Calculated properties

Compound; Symmetry; System; Functional; Remark; Result; lab value
Sn2ZrHfS8; -; 2D form; r2SCAN+rVV10; -; electron affinity 5.29 eV; -
rock-salt cobaltous oxide; Fm-3m, no. 225; -; DFT-PBEsol; not the ground state; "density 6.924 g/cm³; mean distance to the nearest neighbour 2.079 Å; lattice constant a 4.158 Å; mean distance from the Co site to its 6 nearest neighbours 2.079 Å"; density = 6.45 g/cm³ (cubic, 298 K), a = 4.25 Å (rock salt)
Cu3Zn7; C2, no. 5; -; revPBE; -; density of states within about 0.2 eV of the Fermi level 0.248 states/eV per atom; -
Ni3CoSi8; P4/mmm, no. 123; +3.38% shear, axes [110] and [001]; PET-OMat-S (machine-learned potential); -; "energy relative to the unstrained cell 2.853 meV/atom; shear stress 2.030 GPa"; -